With r2SCAN shifted to the HSE06 gap, we obtain for LiHC2O2 (P-1) a direct absorption edge (α = 1 μm⁻¹) of 4.69 eV, a computed absorption onset relative to the band gap of 0.09 eV, a direct absorption edge (α = 10 μm⁻¹) of 4.72 eV, an optical absorption coefficient for vertical transitions at a wavelength of 589 nm of 0.00 per μm and a limiting efficiency of a 0.5-micrometre-thick solar cell based on the direct absorption spectrum of 0.0 %. With r2SCAN+U+rVV10 shifted to the HSE06 gap, we obtain for TlMnInCl4 (P21/m) a direct absorption edge (α = 1 μm⁻¹) of 3.99 eV, a computed absorption onset relative to the band gap of 0.25 eV, a direct absorption edge (α = 10 μm⁻¹) of 4.29 eV, an optical absorption coefficient for vertical transitions at a wavelength of 589 nm of 0.00 per μm and a limiting efficiency of a 0.5-micrometre-thick solar cell based on the direct absorption spectrum of 0.0 %. With r2SCAN shifted to the HSE06 gap, we obtain for MgH2 (Pnma) a direct absorption edge (α = 1 μm⁻¹) of 4.49 eV, a computed absorption onset relative to the band gap of 1.70 eV, a direct absorption edge (α = 10 μm⁻¹) of 4.97 eV, an optical absorption coefficient for vertical transitions at a wavelength of 589 nm of 0.00 per μm and a limiting efficiency of a 0.5-micrometre-thick solar cell based on the direct absorption spectrum of 0.0 %. Calculations on Pb(HF2)2 (Fddd) with r2SCAN shifted to the HSE06 gap + SOC yield a direct absorption edge (α = 1 μm⁻¹) of 6.18 eV, a computed absorption onset relative to the band gap of 0.10 eV, a direct absorption edge (α = 10 μm⁻¹) of 6.31 eV, an optical absorption coefficient for vertical transitions at a wavelength of 589 nm of 0.00 per μm and a limiting efficiency of a 0.5-micrometre-thick solar cell based on the direct absorption spectrum of 0.0 %. Calculations on C6H6N2O3 (P-1) with r2SCAN+rVV10 shifted to the HSE06 gap yield a direct absorption edge (α = 1 μm⁻¹) of 4.46 eV, a computed absorption onset relative to the band gap of 0.05 eV, a direct absorption edge (α = 10 μm⁻¹) of 4.50 eV, an optical absorption coefficient for vertical transitions at a wavelength of 589 nm of 0.00 per μm and a limiting efficiency of a 0.5-micrometre-thick solar cell based on the direct absorption spectrum of 0.0 %. With r2SCAN+rVV10 shifted to the HSE06 gap, we obtain for (NH4)2PO3F (Pna21) a direct absorption edge (α = 1 μm⁻¹) of 7.62 eV, a computed absorption onset relative to the band gap of 0.97 eV, a direct absorption edge (α = 10 μm⁻¹) of 8.67 eV, an optical absorption coefficient for vertical transitions at a wavelength of 589 nm of 0.00 per μm and a limiting efficiency of a 0.5-micrometre-thick solar cell based on the direct absorption spectrum of 0.0 %. With r2SCAN+rVV10 shifted to the HSE06 gap, we obtain for AgNbO(SeO3)2 (Cmcm) a direct absorption edge (α = 1 μm⁻¹) of 2.92 eV, a computed absorption onset relative to the band gap of 0.04 eV, a direct absorption edge (α = 10 μm⁻¹) of 4.35 eV, an optical absorption coefficient for vertical transitions at a wavelength of 589 nm of 0.00 per μm and a limiting efficiency of a 0.5-micrometre-thick solar cell based on the direct absorption spectrum of 4.7 %. With r2SCAN shifted to the HSE06 gap + SOC, we obtain for Fr3RbF4 (Cmmm) a direct absorption edge (α = 1 μm⁻¹) of 6.56 eV, a computed absorption onset relative to the band gap of 0.51 eV, a direct absorption edge (α = 10 μm⁻¹) of 7.69 eV, an optical absorption coefficient for vertical transitions at a wavelength of 589 nm of 0.00 per μm and a limiting efficiency of a 0.5-micrometre-thick solar cell based on the direct absorption spectrum of 0.0 %. Calculations on CaCoF5 (P21/c) with r2SCAN+U shifted to the HSE06 gap yield a direct absorption edge (α = 1 μm⁻¹) of 4.25 eV, a computed absorption onset relative to the band gap of 0.04 eV, a direct absorption edge (α = 10 μm⁻¹) of 4.82 eV, an optical absorption coefficient for vertical transitions at a wavelength of 589 nm of 0.00 per μm and a limiting efficiency of a 0.5-micrometre-thick solar cell based on the direct absorption spectrum of 0.0 %. With r2SCAN+rVV10 shifted to the HSE06 gap, we obtain for C18H14Cl2OTi (P-1) a direct absorption edge (α = 1 μm⁻¹) of 3.26 eV, a computed absorption onset relative to the band gap of 0.03 eV, a direct absorption edge (α = 10 μm⁻¹) of 3.48 eV, an optical absorption coefficient for vertical transitions at a wavelength of 589 nm of 0.00 per μm and a limiting efficiency of a 0.5-micrometre-thick solar cell based on the direct absorption spectrum of 2.2 %. Calculations on gamma-BiBO with r2SCAN shifted to the HSE06 gap yield a direct absorption edge (α = 1 μm⁻¹) of 5.24 eV, a computed absorption onset relative to the band gap of 0.31 eV, a direct absorption edge (α = 10 μm⁻¹) of 5.75 eV, an optical absorption coefficient for vertical transitions at a wavelength of 589 nm of 0.00 per μm and a limiting efficiency of a 0.5-micrometre-thick solar cell based on the direct absorption spectrum of 0.0 %. Calculations on CsCaInS3 (Cmcm) with r2SCAN+rVV10 shifted to the HSE06 gap yield a direct absorption edge (α = 1 μm⁻¹) of 3.16 eV, a computed absorption onset relative to the band gap of 0.09 eV, a direct absorption edge (α = 10 μm⁻¹) of 4.62 eV, an optical absorption coefficient for vertical transitions at a wavelength of 589 nm of 0.00 per μm and a limiting efficiency of a 0.5-micrometre-thick solar cell based on the direct absorption spectrum of 3.1 %. With r2SCAN+rVV10 shifted to the HSE06 gap, we obtain for C3H4N9O3Rb (P-1) a direct absorption edge (α = 1 μm⁻¹) of 3.65 eV, a computed absorption onset relative to the band gap of 0.02 eV, a direct absorption edge (α = 10 μm⁻¹) of 5.05 eV, an optical absorption coefficient for vertical transitions at a wavelength of 589 nm of 0.00 per μm and a limiting efficiency of a 0.5-micrometre-thick solar cell based on the direct absorption spectrum of 0.6 %. Calculations on Rb3LaSm2S6 (C2/m) with r2SCAN+rVV10 shifted to the HSE06 gap (remark: 4f levels left out) yield a direct absorption edge (α = 1 μm⁻¹) of 3.65 eV, a computed absorption onset relative to the band gap of 0.40 eV, a direct absorption edge (α = 10 μm⁻¹) of 3.77 eV, an optical absorption coefficient for vertical transitions at a wavelength of 589 nm of 0.00 per μm and a limiting efficiency of a 0.5-micrometre-thick solar cell based on the direct absorption spectrum of 0.7 %. Calculations on BSeCl (C2/m) with r2SCAN+rVV10 shifted to the HSE06 gap yield a direct absorption edge (α = 1 μm⁻¹) of 2.98 eV, a computed absorption onset relative to the band gap of 0.09 eV, a direct absorption edge (α = 10 μm⁻¹) of 2.99 eV, an optical absorption coefficient for vertical transitions at a wavelength of 589 nm of 0.00 per μm and a limiting efficiency of a 0.5-micrometre-thick solar cell based on the direct absorption spectrum of 4.7 %. With r2SCAN shifted to the HSE06 gap, we obtain for Ag2Mo3Te3O16 (C2) a direct absorption edge (α = 1 μm⁻¹) of 3.47 eV, a computed absorption onset relative to the band gap of 0.17 eV, a direct absorption edge (α = 10 μm⁻¹) of 3.65 eV, an optical absorption coefficient for vertical transitions at a wavelength of 589 nm of 0.00 per μm and a limiting efficiency of a 0.5-micrometre-thick solar cell based on the direct absorption spectrum of 1.4 %. Calculations on LiTlF4 (I41/a) with r2SCAN shifted to the HSE06 gap yield a direct absorption edge (α = 1 μm⁻¹) of 4.96 eV, a computed absorption onset relative to the band gap of 0.21 eV, a direct absorption edge (α = 10 μm⁻¹) of 5.39 eV, an optical absorption coefficient for vertical transitions at a wavelength of 589 nm of 0.00 per μm and a limiting efficiency of a 0.5-micrometre-thick solar cell based on the direct absorption spectrum of 0.0 %. With r2SCAN+rVV10 shifted to the HSE06 gap, we obtain for Cs3Cu2I5 (Pnma) a direct absorption edge (α = 1 μm⁻¹) of 4.04 eV, a computed absorption onset relative to the band gap of 0.19 eV, a direct absorption edge (α = 10 μm⁻¹) of 4.69 eV, an optical absorption coefficient for vertical transitions at a wavelength of 589 nm of 0.00 per μm and a limiting efficiency of a 0.5-micrometre-thick solar cell based on the direct absorption spectrum of 0.0 %. Calculations on C7H6BNO3 (P21/c) with r2SCAN+rVV10 shifted to the HSE06 gap yield a direct absorption edge (α = 1 μm⁻¹) of 4.47 eV, a computed absorption onset relative to the band gap of 0.02 eV, a direct absorption edge (α = 10 μm⁻¹) of 4.50 eV, an optical absorption coefficient for vertical transitions at a wavelength of 589 nm of 0.00 per μm and a limiting efficiency of a 0.5-micrometre-thick solar cell based on the direct absorption spectrum of 0.0 %. With r2SCAN shifted to the HSE06 gap, we obtain for K2NiF4-type rubidium tetrafluorozincate (I4/mmm) a direct absorption edge (α = 1 μm⁻¹) of 7.97 eV, a computed absorption onset relative to the band gap of 1.17 eV, a direct absorption edge (α = 10 μm⁻¹) of 8.47 eV, an optical absorption coefficient for vertical transitions at a wavelength of 589 nm of 0.00 per μm and a limiting efficiency of a 0.5-micrometre-thick solar cell based on the direct absorption spectrum of 0.0 %. Calculations on Na2MgI2Br2 (Cmmm) with r2SCAN+rVV10 shifted to the HSE06 gap yield a direct absorption edge (α = 1 μm⁻¹) of 5.00 eV, a computed absorption onset relative to the band gap of 0.24 eV, a direct absorption edge (α = 10 μm⁻¹) of 5.72 eV, an optical absorption coefficient for vertical transitions at a wavelength of 589 nm of 0.00 per μm and a limiting efficiency of a 0.5-micrometre-thick solar cell based on the direct absorption spectrum of 0.0 %. Calculations on RbMn3AlO8 (Cm) with r2SCAN+U shifted to the HSE06 gap yield a direct absorption edge (α = 1 μm⁻¹) of 3.28 eV, a computed absorption onset relative to the band gap of 0.02 eV, a direct absorption edge (α = 10 μm⁻¹) of 3.69 eV, an optical absorption coefficient for vertical transitions at a wavelength of 589 nm of 0.00 per μm and a limiting efficiency of a 0.5-micrometre-thick solar cell based on the direct absorption spectrum of 2.2 %. Calculations on Ba6Y2W3O18 (R-3m) with r2SCAN shifted to the HSE06 gap yield a direct absorption edge (α = 1 μm⁻¹) of 4.40 eV, a computed absorption onset relative to the band gap of 0.29 eV, a direct absorption edge (α = 10 μm⁻¹) of 4.81 eV, an optical absorption coefficient for vertical transitions at a wavelength of 589 nm of 0.00 per μm and a limiting efficiency of a 0.5-micrometre-thick solar cell based on the direct absorption spectrum of 0.0 %. With r2SCAN+rVV10 shifted to the HSE06 gap, we obtain for C20H17ClN2O4 (P1) a direct absorption edge (α = 1 μm⁻¹) of 4.17 eV, a computed absorption onset relative to the band gap of 0.04 eV, a direct absorption edge (α = 10 μm⁻¹) of 4.17 eV, an optical absorption coefficient for vertical transitions at a wavelength of 589 nm of 0.00 per μm and a limiting efficiency of a 0.5-micrometre-thick solar cell based on the direct absorption spectrum of 0.0 %. With r2SCAN shifted to the HSE06 gap, we obtain for Fr2In4O7 (P-31m) a direct absorption edge (α = 1 μm⁻¹) of 2.82 eV, a computed absorption onset relative to the band gap of 0.06 eV, a direct absorption edge (α = 10 μm⁻¹) of 3.89 eV, an optical absorption coefficient for vertical transitions at a wavelength of 589 nm of 0.00 per μm and a limiting efficiency of a 0.5-micrometre-thick solar cell based on the direct absorption spectrum of 6.6 %. Calculations on RbCuCl3 (rubidium copper trichloride) (Pbcn) with r2SCAN+rVV10 shifted to the HSE06 gap yield a direct absorption edge (α = 1 μm⁻¹) of 2.77 eV, a computed absorption onset relative to the band gap of 0.01 eV, a direct absorption edge (α = 10 μm⁻¹) of 2.87 eV, an optical absorption coefficient for vertical transitions at a wavelength of 589 nm of 0.00 per μm and a limiting efficiency of a 0.5-micrometre-thick solar cell based on the direct absorption spectrum of 7.3 %. Calculations on Cs2KNpCl6 (R-3m) with r2SCAN+rVV10 shifted to the HSE06 gap yield a direct absorption edge (α = 1 μm⁻¹) of 4.63 eV, a computed absorption onset relative to the band gap of 0.96 eV, a direct absorption edge (α = 10 μm⁻¹) of 4.88 eV, an optical absorption coefficient for vertical transitions at a wavelength of 589 nm of 0.00 per μm and a limiting efficiency of a 0.5-micrometre-thick solar cell based on the direct absorption spectrum of 0.0 %. Calculations on ZnCoTi(PO4)3 (R3c) with r2SCAN+U shifted to the HSE06 gap yield a direct absorption edge (α = 1 μm⁻¹) of 3.12 eV, a computed absorption onset relative to the band gap of 0.05 eV, a direct absorption edge (α = 10 μm⁻¹) of 3.22 eV, an optical absorption coefficient for vertical transitions at a wavelength of 589 nm of 0.00 per μm and a limiting efficiency of a 0.5-micrometre-thick solar cell based on the direct absorption spectrum of 3.4 %. Calculations on KRhSnO4 (Imma) with r2SCAN shifted to the HSE06 gap yield a direct absorption edge (α = 1 μm⁻¹) of 3.30 eV, a computed absorption onset relative to the band gap of 0.22 eV, a direct absorption edge (α = 10 μm⁻¹) of 3.84 eV, an optical absorption coefficient for vertical transitions at a wavelength of 589 nm of 0.00 per μm and a limiting efficiency of a 0.5-micrometre-thick solar cell based on the direct absorption spectrum of 2.3 %. Calculations on RaPdPoO6 (P312) with r2SCAN shifted to the HSE06 gap yield a direct absorption edge (α = 1 μm⁻¹) of 3.31 eV, a computed absorption onset relative to the band gap of 0.34 eV, a direct absorption edge (α = 10 μm⁻¹) of 3.54 eV, an optical absorption coefficient for vertical transitions at a wavelength of 589 nm of 0.00 per μm and a limiting efficiency of a 0.5-micrometre-thick solar cell based on the direct absorption spectrum of 2.5 %. With r2SCAN+rVV10 shifted to the HSE06 gap, we obtain for CsLaTiS4 (P21/m) a direct absorption edge (α = 1 μm⁻¹) of 3.40 eV, a computed absorption onset relative to the band gap of 0.19 eV, a direct absorption edge (α = 10 μm⁻¹) of 3.57 eV, an optical absorption coefficient for vertical transitions at a wavelength of 589 nm of 0.00 per μm and a limiting efficiency of a 0.5-micrometre-thick solar cell based on the direct absorption spectrum of 1.7 %. Calculations on KHgCl3 (C2/m) with r2SCAN+rVV10 shifted to the HSE06 gap yield a direct absorption edge (α = 1 μm⁻¹) of 4.00 eV, a computed absorption onset relative to the band gap of 0.04 eV, a direct absorption edge (α = 10 μm⁻¹) of 4.52 eV, an optical absorption coefficient for vertical transitions at a wavelength of 589 nm of 0.00 per μm and a limiting efficiency of a 0.5-micrometre-thick solar cell based on the direct absorption spectrum of 0.0 %.